Simulation summary

We ran TASK on r²SCAN geometries on bulk SiGe (F-43m) in which 1.56% of the germanium sites are occupied by beryllium (impurity density 3.7×10²⁰ cm⁻³) (non-SOC calculation, ordered alloy host at its undoped r2SCAN lattice constants, periodic neutral impurity array) (remark: not checked against measurements) and found that its shift of the valence band edge on doping (aligned at the host's cores) is 0.126 eV, its spectral weight kept by the valence band edge is 93 %, its share of the valence band edge on Be is 2.4 %, its shift of the conduction band edge on doping (aligned at the host's cores) is 0.046 eV, its spectral weight kept by the conduction band edge is 99 % and its share of the conduction band edge on Be is 0.1 %. When chlorine-doped Zn₂SnO₄ (P₄₁₂₂) with Cl substituting on 1.56% of O sites (7.7×10²⁰ cm⁻³) (periodic array of neutral dopants, site beside 3 Zn and 1 Sn, at the undoped r2SCAN lattice, no spin-orbit coupling) is calculated with r2SCAN (remark: not checked against measurements), the shift of the valence band edge on doping (aligned at the host's cores) is -0.025 eV, the spectral weight kept by the valence band edge is 96 %, the share of the valence band edge on Cl is 0.2 %, the shift of the conduction band edge on doping (aligned at the host's cores) is -0.008 eV, the spectral weight kept by the conduction band edge is 99 % and the share of the conduction band edge on Cl is 0.8 %. We ran TASK on r²SCAN geometries on Lu-doped InGaZnO₄ (R3m, 11.1% of Zn sites substituted, 1.4×10²¹ cm⁻³) (ordered uncharged dopants in a crystal with separate gallium and zinc layers, r2SCAN-optimized lattice of the undoped material, spin-orbit effects ignored) (remark: not checked against measurements) and found that its shift of the valence band edge on doping (aligned at the host's cores) is -0.184 eV, its spectral weight kept by the valence band edge is 80 %, its share of the valence band edge on Lu is 0.6 %, its shift of the conduction band edge on doping (aligned at the host's cores) is -0.044 eV, its spectral weight kept by the conduction band edge is 99 % and its share of the conduction band edge on Lu is 1.2 %. When MgZnO₂ (Pmc21) with 6.25% of the Zn sites occupied by Ta (1.3×10²¹ cm⁻³) (ordered-alloy crystal, periodically repeated neutral dopant, fixed undoped r2SCAN cell, mirror-only (m) site, no spin–orbit coupling) is calculated with TASK on r²SCAN geometries (remark: not checked against measurements; another form is close in energy, and other methods may prefer it; dopant states pin the Fermi level, so the carrier count is an estimate), the shift of the valence band edge on doping (aligned at the host's cores) is -0.052 eV, the spectral weight kept by the valence band edge is 79 %, the share of the valence band edge on Ta is 0.1 %, the shift of the conduction band edge on doping (aligned at the host's cores) is 0.467 eV, the spectral weight kept by the conduction band edge is 59 % and the share of the conduction band edge on Ta is 13 %.